With DFT-r2SCAN, we obtain for C3 Te2 Y8 in P-1, no. 2 a mean Bader charge (Y) of 1.34 e, a mean Bader charge (C) of -2.46 e and a mean Bader charge (Te) of -1.67 e.
Calculations on alpha-zirconium molybdate with r²SCAN+rVV10 yield a bulk modulus of 35 GPa. In the lab, it shows a bulk modulus of 17 GPa (α).